r²SCAN predicts that Ba3InSi in C2/m has an electrons per atom (filled shells, Ba 5p) of 6.0, a band centre from the Fermi level (filled shells, Ba 5p) of -14.26 eV, an electrons per atom (filled shells, In 5s) of 1.7, a band centre from the Fermi level (filled shells, In 5s) of -4.90 eV, an electrons per atom (filled shells, In 5p) of 3.0 and a band centre from the Fermi level (filled shells, In 5p) of -0.80 eV.
r²SCAN+rVV10 predicts that RbKZn2Sb2 in P-3m1 has an electrons per atom (filled shells, Rb 4p) of 6.0, a band centre from the valence band top (filled shells, Rb 4p) of -11.93 eV, an electrons per atom (filled shells, K 3p) of 6.0, a band centre from the valence band top (filled shells, K 3p) of -14.55 eV, an electrons per atom (filled shells, Zn 3d) of 10 and a band centre from the valence band top (filled shells, Zn 3d) of -7.30 eV.
r²SCAN gives tetragonal Na5LaMo4O16 in I41/a an electrons per atom (filled shells, O 2p) of 4.8 and a band centre from the valence band top (filled shells, O 2p) of -1.67 eV.
r²SCAN+rVV10 gives triclinic C24H18N6O2 in P-1 an electrons per atom (filled shells, C 2p) of 2.7, a band centre from the valence band top (filled shells, C 2p) of -5.06 eV, an electrons per atom (filled shells, H 1s) of 0.7, a band centre from the valence band top (filled shells, H 1s) of -6.14 eV, an electrons per atom (filled shells, O 2p) of 4.7 and a band centre from the valence band top (filled shells, O 2p) of -3.23 eV.
r²SCAN+rVV10 gives PdRh3Te8 in C2/m an electrons per atom (filled shells, Te 5p) of 4.1 and a band centre from the Fermi level (filled shells, Te 5p) of -3.25 eV.
r²SCAN predicts that cubic Ba3Ta4O12 in Im-3m has an electrons per atom (filled shells, Ba 5p) of 5.9, a band centre from the Fermi level (filled shells, Ba 5p) of -13.77 eV, an electrons per atom (filled shells, Ta 5d) of 2.5, a band centre from the Fermi level (filled shells, Ta 5d) of -6.14 eV, an electrons per atom (filled shells, O 2p) of 5.0 and a band centre from the Fermi level (filled shells, O 2p) of -5.80 eV.
r²SCAN+U predicts that monoclinic CaLaCrMoO6 in Pc has an electrons per atom (filled shells, Mo 4d) of 3.8, a band centre from the valence band top (filled shells, Mo 4d) of -4.10 eV, an electrons per atom (filled shells, O 2p) of 5.0 and a band centre from the valence band top (filled shells, O 2p) of -3.89 eV.
r²SCAN+U gives ZnNiPdO4 in Imma an electrons per atom (filled shells, Zn 3d) of 9.9, a band centre from the valence band top (filled shells, Zn 3d) of -5.74 eV, an electrons per atom (filled shells, Ni 3d) of 8.2, a band centre from the valence band top (filled shells, Ni 3d) of -2.96 eV, an electrons per atom (filled shells, Pd 4d) of 7.9 and a band centre from the valence band top (filled shells, Pd 4d) of -4.72 eV.
r²SCAN+rVV10 gives Ce3Al2I2 in C2/m an electrons per atom (filled shells, I 5p) of 5.2 and a band centre from the Fermi level (filled shells, I 5p) of -4.79 eV.
r²SCAN gives K2Zn5As4 in Cmcm an electrons per atom (filled shells, As 4p) of 4.7 and a band centre from the valence band top (filled shells, As 4p) of -2.64 eV.
r²SCAN predicts that monoclinic CsRbGeO2S in C2/m has an electrons per atom (filled shells, Cs 5p) of 5.9, a band centre from the valence band top (filled shells, Cs 5p) of -7.48 eV, an electrons per atom (filled shells, Rb 4p) of 6.0, a band centre from the valence band top (filled shells, Rb 4p) of -9.89 eV, an electrons per atom (filled shells, Ge 4s) of 0.7 and a band centre from the valence band top (filled shells, Ge 4s) of -7.39 eV.
r²SCAN+rVV10 gives trigonal Sc5Te6 in P-3m1 an electrons per atom (filled shells, Sc 3d) of 1.9, a band centre from the Fermi level (filled shells, Sc 3d) of -2.83 eV, an electrons per atom (filled shells, Te 5s) of 1.7, a band centre from the Fermi level (filled shells, Te 5s) of -12.21 eV, an electrons per atom (filled shells, Te 5p) of 4.7 and a band centre from the Fermi level (filled shells, Te 5p) of -3.84 eV.
r²SCAN+rVV10 predicts that triclinic C15H12CoN6O3 in P-1 has an electrons per atom (filled shells, Co 3d) of 7.2, a band centre from the valence band top (filled shells, Co 3d) of -2.26 eV, an electrons per atom (filled shells, C 2p) of 2.6, a band centre from the valence band top (filled shells, C 2p) of -6.28 eV, an electrons per atom (filled shells, O 2p) of 4.5 and a band centre from the valence band top (filled shells, O 2p) of -5.35 eV.
r²SCAN+U gives monoclinic K3Sr2PuO6 in C2/m an electrons per atom (filled shells, O 2p) of 5.0 and a band centre from the valence band top (filled shells, O 2p) of -1.73 eV.
r²SCAN predicts that Cs2Pb(SO4)2 in R-3m has an electrons per atom (filled shells, Cs 5p) of 5.9, a band centre from the valence band top (filled shells, Cs 5p) of -6.15 eV, an electrons per atom (filled shells, Pb 6s) of 1.9, a band centre from the valence band top (filled shells, Pb 6s) of -5.27 eV, an electrons per atom (filled shells, Pb 6p) of 0.8 and a band centre from the valence band top (filled shells, Pb 6p) of -3.89 eV.
r²SCAN predicts that tetragonal Zn6Al in P4/nbm has an electrons per atom (filled shells, Zn 3d) of 10, a band centre from the Fermi level (filled shells, Zn 3d) of -7.90 eV, an electrons per atom (filled shells, Al 3p) of 2.8 and a band centre from the Fermi level (filled shells, Al 3p) of -3.91 eV.
r²SCAN+rVV10 gives monoclinic La6RuSe5 in C2/m an electrons per atom (filled shells, La 5d) of 2.0, a band centre from the Fermi level (filled shells, La 5d) of -2.88 eV, an electrons per atom (filled shells, La 4f) of 0.2, a band centre from the Fermi level (filled shells, La 4f) of -2.23 eV, an electrons per atom (filled shells, Ru 4d) of 7.4 and a band centre from the Fermi level (filled shells, Ru 4d) of -1.99 eV.
r²SCAN predicts that orthorhombic ScOsH5 in Cmcm has an electrons per atom (filled shells, Sc 3d) of 1.6, a band centre from the valence band top (filled shells, Sc 3d) of -3.24 eV, an electrons per atom (filled shells, Os 5d) of 7.2, a band centre from the valence band top (filled shells, Os 5d) of -2.58 eV, an electrons per atom (filled shells, H 1s) of 1.2 and a band centre from the valence band top (filled shells, H 1s) of -5.14 eV.
r²SCAN predicts that orthorhombic Ni8Ge2As in Immm has an electrons per atom (filled shells, Ni 3d) of 8.9, a band centre from the Fermi level (filled shells, Ni 3d) of -2.02 eV, an electrons per atom (filled shells, Ge 4s) of 1.4, a band centre from the Fermi level (filled shells, Ge 4s) of -10.20 eV, an electrons per atom (filled shells, Ge 4p) of 3.2 and a band centre from the Fermi level (filled shells, Ge 4p) of -4.72 eV.
r²SCAN gives trigonal Sr2PdAl6 in P-3m1 an electrons per atom (filled shells, Pd 4d) of 9.4, a band centre from the Fermi level (filled shells, Pd 4d) of -3.50 eV, an electrons per atom (filled shells, Al 3p) of 2.3 and a band centre from the Fermi level (filled shells, Al 3p) of -2.87 eV.
r²SCAN+rVV10 predicts that hexagonal CaGa2Sb2 in P63/mmc has an electrons per atom (filled shells, Ga 4s) of 1.1, a band centre from the Fermi level (filled shells, Ga 4s) of -7.31 eV, an electrons per atom (filled shells, Ga 4p) of 2.0, an electrons per atom (filled shells, Sb 5s) of 1.5, a band centre from the Fermi level (filled shells, Sb 5s) of -10.03 eV and an electrons per atom (filled shells, Sb 5p) of 3.9.
r²SCAN gives orthorhombic HoMo3B7 in Pnma an electrons per atom (filled shells, Ho 5d) of 2.1, a band centre from the Fermi level (filled shells, Ho 5d) of -3.75 eV, an electrons per atom (filled shells, Mo 4d) of 5.1, a band centre from the Fermi level (filled shells, Mo 4d) of -3.83 eV, an electrons per atom (filled shells, B 2p) of 2.4 and a band centre from the Fermi level (filled shells, B 2p) of -5.51 eV.
r²SCAN predicts that monoclinic CuCoS2 in P21/m has an electrons per atom (filled shells, Cu 3d) of 9.7, a band centre from the valence band top (filled shells, Cu 3d) of -2.37 eV, an electrons per atom (filled shells, Co 3d) of 7.6, a band centre from the valence band top (filled shells, Co 3d) of -1.93 eV, an electrons per atom (filled shells, S 3p) of 4.6 and a band centre from the valence band top (filled shells, S 3p) of -4.10 eV.
r²SCAN gives trigonal Mg3Ag4In2Ga2 in P-3m1 an electrons per atom (filled shells, Ga 4s) of 1.5, a band centre from the Fermi level (filled shells, Ga 4s) of -6.64 eV, an electrons per atom (filled shells, Ga 4p) of 3.1 and a band centre from the Fermi level (filled shells, Ga 4p) of -2.92 eV.
r²SCAN+U gives triclinic Ca5Y7Al16Cr2Si2O48 in P1 an electrons per atom (filled shells, Y 4d) of 1.1, a band centre from the valence band top (filled shells, Y 4d) of -3.01 eV, an electrons per atom (filled shells, Al 3p) of 0.7, a band centre from the valence band top (filled shells, Al 3p) of -3.68 eV, an electrons per atom (filled shells, Cr 3d) of 3.9 and a band centre from the valence band top (filled shells, Cr 3d) of -3.57 eV.
r²SCAN predicts that monoclinic Y3ZnSn3 in C2/m has an electrons per atom (filled shells, Sn 5p) of 3.1 and a band centre from the Fermi level (filled shells, Sn 5p) of -2.62 eV.
r²SCAN predicts that orthorhombic La3MgIn in Cmcm has an electrons per atom (filled shells, In 5p) of 2.3 and a band centre from the Fermi level (filled shells, In 5p) of -1.39 eV.
r²SCAN+rVV10 gives Cs2Rb3Br3F2 in I4/mmm an electrons per atom (filled shells, F 2p) of 5.9 and a band centre from the valence band top (filled shells, F 2p) of -1.22 eV.
r²SCAN predicts that LaPdSn2 in Cmcm has an electrons per atom (filled shells, La 5d) of 2.1, a band centre from the Fermi level (filled shells, La 5d) of -2.15 eV, an electrons per atom (filled shells, La 4f) of 0.2, a band centre from the Fermi level (filled shells, La 4f) of -1.51 eV, an electrons per atom (filled shells, Pd 4d) of 9.3 and a band centre from the Fermi level (filled shells, Pd 4d) of -3.60 eV.
r²SCAN gives rhombohedral InGa3Sn3 in R-3 an electrons per atom (filled shells, In 5s) of 1.2, a band centre from the Fermi level (filled shells, In 5s) of -4.91 eV, an electrons per atom (filled shells, In 5p) of 1.7, a band centre from the Fermi level (filled shells, In 5p) of -3.81 eV, an electrons per atom (filled shells, Ga 4s) of 1.2 and a band centre from the Fermi level (filled shells, Ga 4s) of -5.84 eV.
r²SCAN predicts that hexagonal LaSc2Zn6 in P6/mmm has an electrons per atom (filled shells, La 5d) of 3.2, a band centre from the Fermi level (filled shells, La 5d) of -2.16 eV, an electrons per atom (filled shells, La 4f) of 0.2, a band centre from the Fermi level (filled shells, La 4f) of -1.33 eV, an electrons per atom (filled shells, Sc 3d) of 2.1 and a band centre from the Fermi level (filled shells, Sc 3d) of -1.51 eV.
r²SCAN gives tetragonal Zr2ON2 in I4/mmm an electrons per atom (filled shells, Zr 4d) of 2.0, a band centre from the valence band top (filled shells, Zr 4d) of -3.08 eV, an electrons per atom (filled shells, O 2p) of 4.9, a band centre from the valence band top (filled shells, O 2p) of -3.11 eV, an electrons per atom (filled shells, N 2p) of 4.2 and a band centre from the valence band top (filled shells, N 2p) of -2.30 eV.